Computed values

rVV10 predicts that trigonal AlB₂N₃ [P3m1] (remark: doubtful: the average over energy may be far from the value at the Fermi level itself, and can even change the other way) has a D(E) averaged from about 0.4 eV below to about 0.4 eV above EF of 0.182 states/eV per atom. PBE gives tetragonal BaLa₂Cu₂O₆ [I4/mmm] (on the lattice of SrLa2Cu2O6) a D(E) averaged from about 0.4 eV below to about 0.4 eV above EF of 0.212 states/eV per atom. WC predicts that rhombohedral TiWCo₄ [R-3m] has a D(E) averaged from about 0.4 eV below to about 0.4 eV above EF of 1.549 states/eV per atom, a DOS spin polarization near EF of -17.50 % and a maximum local spin moment of 0.553 μB. PBEsol predicts that trigonal TiTa₂Nb₃N₆ [P3m1] (-0.8% biaxial strain in the (0001) plane) has a D(E) averaged from about 0.4 eV below to about 0.4 eV above EF of 0.294 states/eV per atom, an energy difference ΔE with respect to the unstrained lattice of 3.412 meV atom⁻¹ and a mean in-plane normal stress in the tension-positive convention of -6.346 GPa. r2SCAN predicts that orthorhombic HfZrSiGe [Pmma] (on the lattice of HfTiSiGe) has a D(E) averaged from about 0.4 eV below to about 0.4 eV above EF of 0.384 states/eV per atom. rev-vdW-DF2 gives In3AlB2N6 [Amm2] (remark: doubtful) a D(E) averaged from about 0.4 eV below to about 0.4 eV above EF of 0.404 states/eV per atom. PBEsol gives trigonal SnSiGe₂ [P31m] (+1.5% biaxial strain in the (0001) plane) a D(E) averaged from about 0.4 eV below to about 0.4 eV above EF of 0.102 states/eV per atom, an energy difference ΔE with respect to the unstrained lattice of 4.663 meV atom⁻¹ and a mean in-plane normal stress in the tension-positive convention of 2.104 GPa. PBEsol gives monoclinic Hf₂Zr₅N₇ [C2/m] (+1.2% biaxial strain in the (010) plane) a D(E) averaged from about 0.4 eV below to about 0.4 eV above EF of 0.315 states/eV per atom, an energy difference ΔE with respect to the unstrained lattice of 5.052 meV atom⁻¹ and a mean in-plane normal stress in the tension-positive convention of 5.937 GPa. RPBE predicts that Al8C3Si3 [Cm] (-2% biaxial strain in the (001) plane) has a D(E) averaged from about 0.4 eV below to about 0.4 eV above EF of 0.192 states/eV per atom. revTPSS gives orthorhombic MnFeNi₂ [Cmmm] (+2.4% biaxial strain in the (100) plane) a D(E) averaged from about 0.4 eV below to about 0.4 eV above EF of 0.910 states/eV per atom and a maximum local spin moment of 3.068 μB. PBE predicts that rocksalt ZnTe [Fm-3m] has a D(E) averaged from about 0.4 eV below to about 0.4 eV above EF of 0.430 states/eV per atom and an E − EWZ of 289.6 meV atom⁻¹. r2SCAN+SOC gives trigonal Cu₆SeS₅ [P3m1] (at 1.5 GPa) a D(E) averaged from about 0.4 eV below to about 0.4 eV above EF of 0.317 states/eV per atom.